DFT results

We ran HSE06 on r2SCAN+rVV10 geometries on Ca-Si co-doped wurtzite AlN with 16.7% Ca and 16.7% Si on the cation sites (uniform switching path through layered-hexagonal, (0001) film, ε_biax = 0%, one quasirandom Al₃₂Ca₈Si₈N₄₈ cell) and found that its computed energy gap (at the transition state) is 3.73 eV.
We ran LAK on r2SCAN geometries on an O atom (bonded to 4 In; 3.08 Å from the defect) at an O vacancy holding two H (charge 0; as two H on metals; the missing O was bonded to 2 In and 1 Zn; nearest metals Zn at 2.0 Å, In at 2.2 Å, In at 2.5 Å, Zn at 2.7 Å and In at 3.5 Å) in amorphous In-Zn oxide (In:Zn = 5:1) (remark: such values missed their lab check; a learned potential made the glass; includes a lasting rearrangement of the glass) and found that its oxygen-17 quadrupolar coupling C_Q is -1.89 MHz.
When a C atom (bonded to 3 H and C) of intact adsorbed Pt(MeCp)Me3 on hydroxyl-covered monoclinic ZrO₂(1̄11) with a bridging OH density of 4.5 × 10¹⁴ cm⁻² (adsorbed at a surface density of 0.75 × 10¹⁴ per cm²) is calculated with r2SCAN ΔSCF on r2SCAN+rVV10 geometries (remark: not checked against measurements), the core-level C 1s binding-energy shift (relative to C bonded to 3 H and C in gaseous Pt(MeCp)Me3) is -0.86 eV, the initial-state part of the C 1s shift (relative to C bonded to 3 H and C in gaseous Pt(MeCp)Me3) is 0.06 eV and the final-state (screening) part of the C 1s shift (relative to C bonded to 3 H and C in gaseous Pt(MeCp)Me3) is -0.92 eV.
When CH₃CHOH on C₆H₆-precovered Mo(110) (1.7 C₆H₆/nm²) (slab area 1.75 × 10⁻¹⁴ cm² per cell) is calculated with optB88-vdW//rev-vdW-DF2 (remark: the same calculation in rev-vdW-DF2 missed its lab check on clean surfaces; the clean surface's cell may differ in width), the adsorption energy relative to that on the clean surface (positive = destabilized) is 0.28 eV.
When the H–O complex (Hᵢ–Oᵢ) in 4H-CSi (overall spin moment 1 μB when the defect charge is 0, 0 μB when it is -1, metastable arrangement when it is 0) is calculated with HSE (remark: one charge is never the lowest (negative U); such values missed their lab check), the full width at half maximum of the emission band at 0 K for electron capture at charge 0 is 0.64 eV.
When Cu on Cd's site in zinc-blende CdTe [F-43m] (net spin 1 μB at charge 0 and 0 μB at charge -1) is calculated with DD-r2SCAN, the transition level ε(0/1-) measured from the VBM is 0.40 eV and the transition level ε(0/1-) measured down from the CBM is 1.40 eV. As measured, CdTe (F-43m) has a defect level above the valence band of 146 meV (for Cu, acceptor on Cd site, 1s3/2 ground state) and a defect level above the valence band of 146 meV (for Cu, acceptor, Cd site, photoluminescence).
When the aqueous cleavage of the Si-N bond of SiCl(OH)2-NHSiH3 (a cluster model of nitride with leftover Cl) by HO2⁻ (keeping its O-O bond) (associative attack at 1 molar etchant, with 3 more water molecules included explicitly) is calculated with ωB97M-V/C-PCM//B3LYP-D4 (remark: this method missed its lab check; the change with temperature is unreliable; ωB97M-V's Si-N barriers are far below those from measured etch rates), the log10 of the per-bond transition state theory rate in s⁻¹ at 80 °C in 1 M etchant is 2.6.
When an O vacancy near the interface of SiO2 on Si(110) (2.4 Å into the amorphous SiO2 from interface 1, at a site bonded to 2 Si) is calculated with r²SCAN (remark: one site in one model; not converged with the cell's size; the same calculation in HSE06 missed its lab check), the spacing of the (q/q−1) and (q+1/q) charge transition levels, U_eff = ε(q/q−1) − ε(q+1/q), at q = +1 is -2.63 eV.
We ran transition-state theory on PBEsol with r2SCAN+rVV10's prefactor on one adsorbed Zn atom on an Ag(111) substrate (remark: the same calculation in r2SCAN+rVV10 missed its lab check on barriers; only a scale, as the barrier is under 3 kT) and found that its hopping rate per path in the easiest direction at 25 °C is 8.4e+10 s⁻¹, its hopping rate per path in the easiest direction at 100 °C is 1.5e+11 s⁻¹, its hopping rate per path in the easiest direction at 250 °C is 2.9e+11 s⁻¹ and its hopping rate per path in the easiest direction at 400 °C is 4.2e+11 s⁻¹.
We ran r2SCAN+rVV10//rev-vdW-DF2 on SiH₂F₂* dissociation to SiHF₂* + H* at the (100) surface of iridium (remark: the same calculation in rev-vdW-DF2 missed its lab check; it probably has a faster way to split; no saddle, as the path falls straight to the products; a reactant or product has no intact minimum) and found that its maximum energy along the proposed reaction path, relative to the gas-phase reactant is -0.33 eV.
We ran GGA-PBEsol on Hf-doped layered hexagonal AlN with charge-compensating cation vacancies (Hf on 6.25%, vacancies on 2.08% of cation sites), layers held flat (lattice-matched in plane to wurtzite (0001), biaxially strained by +3%, one SQS supercell (Al₄₄Hf₃N₄₈)) (remark: not checked against measurements) and found that its cell parameter a is 3.242 Å and its cell parameter c is 4.322 Å.
We ran r2SCAN+rVV10 on the ligand transfer F* + Hacac → acac* + HF, which hands acac to a top Li atom (originally bonded to 5 F) on (100) LiF (periodic surface cell, 1.18 nm² in area) (remark: not checked against measurements; other bonds change too; the ligand ends on another atom) and found that its reaction energy ΔE = E(separated products) − E(separated reactants) is 1.04 eV.